First-principles data

* Nb in Im-3m, +0.75% biaxial strain in the (001) plane: PBE calculated E_gap 0.00 eV; vs expt.: unstrained Nb (Im-3m): band gap = 0 eV (a metal, no gap)
* TiNbMo2 in Fm-3m: MACE-MPA-0 (machine-learned potential) minimum optical phonon frequency ω_min at the Γ point (imaginary modes negative) 160.1 cm^-1
* HgZn2S3 in I-4m2, #119: PET-OMat-S (machine-learned potential) (remark: without LO-TO splitting) maximum zone-center phonon frequency (no LO-TO splitting) 296 cm^-1
* Ga2AlNAs2 in I-4m2, #119, +2% biaxial strain parallel to (001): PBEsol (remark: without LO-TO splitting) maximum zone-center phonon frequency (no LO-TO splitting) 436 cm^-1
* alpha-diplatinum silicide, pressure: 6 GPa: PBEsol N(E) within ~0.2 eV of EF 0.249 states/eV per atom, ⟨vF⟩ 10.43 10⁵ m/s, orientationally averaged unscreened plasma frequency 7.286 eV, Drude ħω_p (ab-plane component) 6.095 eV, intraband plasma energy for polarisation parallel to the c axis 9.217 eV, direction-averaged ρλ 10.72 10⁻¹⁶ Ω m²
* cubic BAs in F-43m, at 10 GPa: PBEsol electron band mass 0.28 m0
* Ca2ZnN2 in I4/mmm, #139: TPSS electron band mass 1.19 m0
* Hf3WAl2C2 in P3m1, #156, using the Ti3WAl2C2 cell parameters: PBE N(E) within ~0.2 eV of EF 0.346 states/eV per atom